{"formula": "monoclinic ZrO2", "sg": "P21/c", "case": "Ga on Zr's site next to Nb on Zr's site, charge +1, spin 1/2, about C1 symmetry, nucleus: Zr with 7 O at 2.04 to 2.27 Å, 2.27 Å from the atom with the most spin", "xc": "DD-PBE0 on HSE06 geometries", "remark": "a lower, rearranged state exists", "⁹¹Zr quadrupole coupling constant C_Q [MHz]": -33.9, "Voronoi atomic spin population ρ [electrons]": -0.013}
{"formula": "HfZrO4", "sg": "Pc, no. 7", "case": "Y_Hf-H_i pair, polar orthorhombic phase, Hf and Zr in alternate (001) planes, charge -1, spin 1/2, about C1 symmetry, nucleus: Zr with 7 O at 2.03 to 2.30 Å, 3.55 Å from the atom with the most spin", "xc": "r²SCAN on HSE06 geometries", "remark": "not checked against measurements; this charge is never the stable one; the sign means little, as η is near 1", "⁹¹Zr quadrupole coupling constant C_Q [MHz]": 21.0}